formula, symmetry, system, method, result
YB₃O₆ (yttrium metaborate), Ibam, -, r2SCAN meta-GGA, average volume per atom 10 Å³ per atom
RhTe3, C2/m, -, r²SCAN+D4, "spin polarization of the current (negative for minority spin) 0.0 %; RMS Fermi velocity v_F,rms 3.35 10⁵ m/s; minimum plasma energy ħω_p over all directions 0.65 eV; ω_p,max 3.29 eV; ρλ figure of merit 45.9 10⁻¹⁶ Ω m²; ρλ along the best axis 17.8 10⁻¹⁶ Ω m²"
Au₃NbTe₄, P-43m, "temperature: 300, bands: hse06, doping: 19", "Boltzmann transport at a constant relaxation time (r²SCAN's bands fitted to HSE06's, with spin-orbit coupling)", "thermopower at 300 K for 10¹⁹ cm⁻³ hole doping within the constant scattering time approximation 224 uV/K; hole conductivity effective mass at 300 K and a carrier concentration of 10¹⁹ cm⁻³ 0.36 m0; Fermi surface complexity factor at a hole concentration of 10¹⁹ cm⁻³ and 300 K 1.9; p-type power factor maximised over carrier concentration at 300 K for a 10 fs scattering time 4.7 μW/(cm K²); maximum p-type power factor along the best axis at 300 K (τ = 10 fs) 4.7 μW/(cm K²); best-to-worst-axis S²σ ratio at 300 K, at the hole concentration that maximizes the best-axis S²σ 1.0"
NaCl-type scandium bismuthide, -, -, r2SCAN meta-GGA, intrinsic resistivity at 300 K 20 micro-ohm cm